Calculated properties

crystal & system & theory & remark & result \\
\hline
bare (100) face of TiN & reaction MoO2Cl2 → MoO2Cl* + Cl* at a full inhibitor layer of 1,2-ethanedithiol (bound by ethanedithiol → C2H5S2* + ½ H2; 3.4 per nm²), less one molecule per cell,, 1.78 nm² supercell & r2SCAN+rVV10 & an unconfirmed saddle; the reference layer relaxed to a lower form & QTAIM charge of the reacting Ti atom at the transition state 1.93 e; QTAIM charge of the reacting Mo atom at the transition state 2.18 e; QTAIM charge of the reacting Cl atom at the transition state -0.70 e \\
amorphous HfO$_2$ with 6.7 × 10¹⁴ F atoms/cm² & reaction F* + Hf(NEtMe)4 → NEtMe* + HfF(NEtMe)3 (Hf(NEtMe)4 = tetrakis(ethylmethylamido)hafnium), 1.19 nm² supercell & rev-vdW-DF2//r2SCAN+rVV10 & not checked against measurements; one patch of a glass that a learned potential made; the slab has a lower form & reaction energy with the products still adsorbed, referenced to the separated reactants -1.91 eV; overall reaction energy, separated reactants to separated products -0.29 eV; energy required to desorb the gaseous product 1.61 eV \\
bare W(110) & reaction [C6H6N]* + ZrCl4 → Cl* + [C6H6N]ZrCl3* at a full inhibitor layer of aniline (bound by aniline → C6H6N* + ½ H2; 2.7 per nm²), 1.48 nm² cell & optB88-vdW//r2SCAN+rVV10 & not checked against measurements & reaction energy with the products still adsorbed, referenced to the separated reactants -1.11 eV \\